Calculated properties

Compound	System	Method	d(H–Ga) at the defect (64-atom host supercell, 1 k-point) [angstrom]
cubic GaP	H–vacancy defect pair (H_i–V_P), charge state +2, C_3v symmetry	PBEsol at r2SCAN's lattice	1.641